Simulation summary

Within DFT-PBEsol, ordered Sn$_{0.25}$Si$_{0.75}$O$_2$ [P2/m] (ε_[001] = +1.5%, uniaxial) is found to have a lattice parameter a of 4.279 angstrom, a lattice parameter b of 2.808 angstrom, a c-axis length of 8.906 angstrom, a ρ of 5.134 g/cm^3, a mean distance to the closest neighbouring atom of 1.819 angstrom and a shortest bond length from Sn to its first coordination sphere of 1.992 angstrom.
Pt [Fm-3m] (+1.6% biaxial strain in the (001) plane, other dimensions held) was studied in revTPSS, where its N(E) within ~0.2 eV of E$_F$ equals 1.837 states/eV per atom and its average Fermi velocity equals 4.154 10⁵ m/s.
Hf$_2$NbTiO$_8$ [P$\bar{4}$2m] was studied in DFT-PBE, where its average volume per atom equals 11 Å³/atom.
ordered Mo$_{0.5}$W$_{0.5}$SSe [P$\bar{6}$m2] was studied in GFN1-xTB (tight binding), where its directionally averaged hole effective mass (harmonic mean) equals 1.049 m_0.
SnPb$_2$S$_3$ [Immm] ((001) biaxial strain, ε = +1.5%) was studied in DFT-PBEsol, where its lattice parameter a equals 4.194 angstrom, its lattice parameter b equals 5.938 angstrom, its c-axis length equals 12.27 angstrom, its ρ equals 6.841 g/cm^3, its mean distance to the closest neighbouring atom equals 2.910 angstrom and its shortest bond length from Pb to its first coordination sphere equals 2.936 angstrom.
Within GFN1-xTB (tight binding), TiMoS4 [P-6m2] (remark: doubtful: it relaxed to a cell whose proportions differ from the given one's by over 8%) is found to have an average volume per atom of 18 Å³/atom.
Within DFT-PBE, ordered Ge$_{2.5}$Sn$_{0.5}$N$_4$ [Pm] (remark: doubtful) is found to have a mean electronic dielectric constant ε$_∞$ of 5.596.
Within DFT-PBEsol, ordered CuIn$_{0.75}$Al$_{0.25}$O$_2$ [P2/m] (ε_[001] = +1%, uniaxial) is found to have an average volume per atom of 13 Å³/atom.
A 2D slab of GaS was studied in DFT-r2SCAN, where its lattice parameter a equals 3.597 angstrom, its mean distance to the closest neighbouring atom equals 2.335 angstrom and its distance between the outermost atomic planes equals 4.573 angstrom.
ordered TaSi$_{0.5}$Ge$_{0.5}$ [Pmmm] was studied in DFT-r2SCAN, where its N(E) within ~0.2 eV of E$_F$ equals 0.412 states/eV per atom and its average Fermi velocity equals 7.907 10⁵ m/s.
A 2D slab of TaMoS$_2$Se$_2$ (isotropic in-plane strain of +0.5%) was studied in DFT-r2SCAN, where its N(E) within ~0.2 eV of E$_F$ equals 0.363 states/eV per atom.
WSSe [P$\bar{3}$m1] (ε_[11$\bar{2}$0] = +0.75%, uniaxial) was studied in CHGNet 0.3.0+D3(BJ) (machine-learned potential), where its elastic strain energy equals 0.301 meV/atom and its longitudinal stress in uniaxial tension (+) or compression (−) equals 0.705 GPa.